Computed values

orthorhombic In4La (Imma) by r²SCAN -> energy of formation -0.48 eV per atom
SrCaIr2N2 (P-4m2) by r²SCAN -> energy of formation -0.74 eV per atom
tetragonal Ag2RuZn5 (I4/mmm) by r²SCAN -> energy of formation -0.09 eV per atom
hexagonal AlN2SnTi4 (P-6m2) by r²SCAN -> energy of formation -1.21 eV per atom
orthorhombic CoGeMo (Pnma) by r²SCAN -> energy of formation -0.07 eV per atom
orthorhombic Ca3Ge2Si2 (Immm) by r²SCAN -> energy of formation -0.57 eV per atom
monoclinic Ge3Hf2N3Ti4 (C2/c) by r²SCAN -> energy of formation -1.26 eV per atom
Y2Sc3Pd4Si6 (Immm) by r²SCAN -> energy of formation -0.96 eV per atom
monoclinic Ag3Sc2Te6Y (C2/m) by r2SCAN+rVV10 -> energy of formation -0.92 eV per atom
orthorhombic Bi2Cs2InLi (Ibam) by r2SCAN+rVV10 -> energy of formation -0.58 eV per atom
cubic CoNiSiTi (F-43m) by r²SCAN -> energy of formation -0.60 eV per atom
Tl3Bi2ScS6 (C2/m) by r2SCAN+rVV10 -> energy of formation -0.87 eV per atom
tetragonal Ag3AuBa2Zn4 (P-4m2) by r²SCAN -> energy of formation -0.28 eV per atom
monoclinic C10H17N5O5 (P2_1) by r2SCAN+rVV10 -> energy of formation -0.43 eV per atom
TlIF6 (R-3m) by r²SCAN -> energy of formation -1.71 eV per atom
triclinic Al3Cu3Ni2 (P-1) by r²SCAN -> energy of formation -0.36 eV per atom
rhombohedral AgIrNi2O6 (R3) by r2SCAN+U -> energy of formation -0.82 eV per atom
NaPb2NpBr8 (P2/m) by r2SCAN+rVV10 -> energy of formation -1.42 eV per atom
orthorhombic CaCu10Mg (Pmmm) by r²SCAN -> energy of formation -0.06 eV per atom
tetragonal Ag2BaBiS4 (I-42m) by r2SCAN+rVV10 -> energy of formation -0.76 eV per atom
orthorhombic AuRa2 (Pnnm) by r²SCAN -> energy of formation -0.52 eV per atom
orthorhombic AgSn3Y (Pbcm) by r²SCAN -> energy of formation -0.32 eV per atom
cubic Ag4Cu3F12Rb (Im-3) by r²SCAN -> energy of formation -1.67 eV per atom
cubic CrH6Lu2 (Fm-3m) by r²SCAN -> energy of formation -0.54 eV per atom